Calculated properties

When CdHg4S3Te2 (space group R3m) (cell parameters taken from MgHg4S3Te2) is calculated with PET-MAD-S 1.6 (machine-learned potential), the lowest zone-centre optic mode frequency (negative when imaginary) is 16.29 1/cm.
We ran PET-OMAD-S (machine-learned potential) on Au3Cu (space group I4/mmm) (biaxially strained by -1.2% in the (100) plane) and found that its lowest zone-centre optic mode frequency (negative when imaginary) is 83.84 1/cm.
We ran PET-OMAD-S (machine-learned potential) on Cd3BiBr2Cl (space group Pm) and found that its lowest zone-centre optic mode frequency (negative when imaginary) is 17.58 1/cm.
We ran DFT (PBEsol) on Ca6PtO8 (space group Fm-3m) and found that its lowest zone-centre optic mode frequency (negative when imaginary) is 141.2 1/cm, its mean high-frequency relative permittivity is 3.969, its lattice thermal conductivity (κ_xx + κ_yy + κ_zz)/3 at 300 K is 11.33 W m⁻¹ K⁻¹, its direction-averaged lattice contribution to the thermal conductivity at 300 K with every element isotopically pure is 11.46 W m⁻¹ K⁻¹, its static refractive index n(0) averaged over directions is 1.992 and its n_e − n_o is 0.000.
We ran r2SCAN meta-GGA on Cd2Hg2ZnS5 (space group R3m) (biaxially strained by +0.75% in the (0001) plane) and found that its lowest zone-centre optic mode frequency (negative when imaginary) is 19.27 1/cm.
We ran vdW-DF2 on TiPd2 (space group I4/mmm) (ε_[100] = +1%, uniaxial) and found that its lowest zone-centre optic mode frequency (negative when imaginary) is 112.7 1/cm.
When Pd4Ag (space group R-3m) is calculated with EAM (force field), the lowest zone-centre optic mode frequency (negative when imaginary) is 47.71 1/cm.
When Ba2CN2Br2 (space group C2/m) (biaxially strained by -1.5% in the (001) plane) is calculated with DFT (PBEsol), the lowest zone-centre optic mode frequency (negative when imaginary) is 59.50 1/cm, the mean high-frequency relative permittivity is 3.508 and the static refractive index n(0) averaged over directions is 1.873.
We ran PET-OMat-S (machine-learned potential) on AgCuHgSnS4 (space group I-4) and found that its lowest zone-centre optic mode frequency (negative when imaginary) is 33.31 1/cm, its lattice thermal conductivity (κ_xx + κ_yy + κ_zz)/3 at 300 K is 1.125 W m⁻¹ K⁻¹, its lattice thermal conductivity perpendicular to the c axis at 300 K is 1.221 W m⁻¹ K⁻¹, its c-axis lattice thermal conductivity at 300 K is 0.932 W m⁻¹ K⁻¹ and its direction-averaged lattice contribution to the thermal conductivity at 300 K with every element isotopically pure is 1.128 W m⁻¹ K⁻¹.
When W2Ga (space group I4/mcm) is calculated with r2SCAN meta-GGA, the lowest zone-centre optic mode frequency (negative when imaginary) is 91.10 1/cm.
When NaZnSH (space group R-3m) is calculated with DFT (PBEsol), the lowest zone-centre optic mode frequency (negative when imaginary) is 60.18 1/cm, the mean high-frequency relative permittivity is 4.592, the static refractive index n(0) averaged over directions is 2.143 and the n_e − n_o is -0.196.
We ran PET-MAD-S 1.6 (machine-learned potential) on Sc4CSeS2 (space group P2/m) and found that its lowest zone-centre optic mode frequency (negative when imaginary) is 131.7 1/cm.
When MnCo2Pb3 (space group Cmmm) is calculated with r2SCAN meta-GGA, the lowest zone-centre optic mode frequency (negative when imaginary) is 47.99 1/cm.
When LaTi2Mn3 (space group P4/mmm) is calculated with DFT (PBEsol), the lowest zone-centre optic mode frequency (negative when imaginary) is 61.76 1/cm.
We ran DFT (PBEsol) on AgTlGeF6 (space group P312) and found that its lowest zone-centre optic mode frequency (negative when imaginary) is 15.46 1/cm.
We ran r2SCAN meta-GGA on MgIn2S4 (space group I-42m) (cell parameters taken from MgIn2Se4) and found that its lowest zone-centre optic mode frequency (negative when imaginary) is 77.59 1/cm, its mean high-frequency relative permittivity is 4.629 and its static refractive index n(0) averaged over directions is 2.152.
We ran r2SCAN meta-GGA on Cr2Ir (space group Fd-3m) and found that its lowest zone-centre optic mode frequency (negative when imaginary) is 84.87 1/cm.
When B7NAs6 (space group I-4m2) is calculated with PET-OMat-S (machine-learned potential), the lowest zone-centre optic mode frequency (negative when imaginary) is -381.9 1/cm.
When Tl2O2ClI (space group Pmm2) (biaxially strained by +2.4% in the (001) plane) is calculated with r2SCAN+D3(BJ), the lowest zone-centre optic mode frequency (negative when imaginary) is 27.74 1/cm.
We ran HSE06 hybrid DFT on Mn2Co3Tl (space group Cmmm) (remark: doubtful: it relaxed to a cell whose proportions differ from the given one's by over 8%) and found that its lowest zone-centre optic mode frequency (negative when imaginary) is -139.8 1/cm.
We ran r2SCAN meta-GGA on RuCoNiAl3 (space group P4mm) (biaxially strained by +2% in the (110) plane) and found that its lowest zone-centre optic mode frequency (negative when imaginary) is 129.2 1/cm.
We ran SevenNet-0 (machine-learned potential) on CoSc2 (space group I4/mcm) and found that its lowest zone-centre optic mode frequency (negative when imaginary) is -34.53 1/cm.
When Ca2SF2 (space group P-3m1) (applied [0001]–[1-100] shear of +4.5%) is calculated with PET-OMat-S (machine-learned potential), the lowest zone-centre optic mode frequency (negative when imaginary) is 137.9 1/cm.
We ran DFT (PBEsol) on MoN (space group P63/mmc) (-2.4% biaxial strain in the (10-10) plane) and found that its lowest zone-centre optic mode frequency (negative when imaginary) is 122.1 1/cm.
When K2MgH3F (space group Immm) (biaxially strained by +1% in the (001) plane) is calculated with r2SCAN meta-GGA, the lowest zone-centre optic mode frequency (negative when imaginary) is 111.0 1/cm, the mean high-frequency relative permittivity is 2.611 and the static refractive index n(0) averaged over directions is 1.616.
When Pd5Ag (space group P4/mmm) is calculated with PET-OMat-S (machine-learned potential), the lowest zone-centre optic mode frequency (negative when imaginary) is 60.51 1/cm.
We ran DFT (PBEsol) on ZrNb3CN3 (space group Amm2) and found that its lowest zone-centre optic mode frequency (negative when imaginary) is 101.7 1/cm.
We ran HSE06 hybrid DFT on GaAuBi2 (space group R3m) (P = 1.5 GPa) and found that its lowest zone-centre optic mode frequency (negative when imaginary) is 24.32 1/cm.
We ran HSE06 hybrid DFT on AcAg2BS4 (space group I222) (ε_[100] = -1.2%, uniaxial) and found that its lowest zone-centre optic mode frequency (negative when imaginary) is 25.25 1/cm.
We ran DFT (PBEsol) on Ba3Sc4O9 (space group R-3) (biaxially strained by +1.5% in the (11-20) plane) and found that its lowest zone-centre optic mode frequency (negative when imaginary) is 39.10 1/cm, its mean high-frequency relative permittivity is 4.734 and its static refractive index n(0) averaged over directions is 2.176.
We ran HSE06 hybrid DFT on La3CuAl3Si2 (space group P-62m) and found that its lowest zone-centre optic mode frequency (negative when imaginary) is 84.73 1/cm.
We ran r2SCAN meta-GGA on Rb2BiSbO4 (space group C2) (ε_[100] = +1.5%, uniaxial) and found that its lowest zone-centre optic mode frequency (negative when imaginary) is 56.91 1/cm, its mean high-frequency relative permittivity is 3.572 and its static refractive index n(0) averaged over directions is 1.890.